DFT results

DFT-PBEsol gives indium-site lanthanum in indium arsenide (neutral) (remark: from a small supercell, whose images affect the defect strongly) a distance between La and its 4 nearest As neighbours of 2.86 Å.